{"formula": "Zn3Hg2Se4Te", "sg": "#160", "xc": "PET-MAD-S 1.6 (machine-learned potential)", "shear modulus (Hill average) [GPa]": 20.82, "Young's modulus (Hill average) [GPa]": 55.02, "elastic constant C11 [GPa]": 79.12, "elastic constant C12 [GPa]": 34.74, "elastic constant C13 [GPa]": 33.53, "elastic constant C33 [GPa]": 102.5}
{"formula": "YRbTe2", "sg": "#164", "xc": "r2SCAN", "volume [Å³ per atom]": 38.0}
{"formula": "YLa2Ge", "sg": "#123", "xc": "PBEsol", "elastic Debye temperature [K]": 239.0}
{"formula": "HfSi2S6", "sg": "P-31m", "xc": "TASK", "hole mass (harmonic mean over directions) [m_e]": 0.820}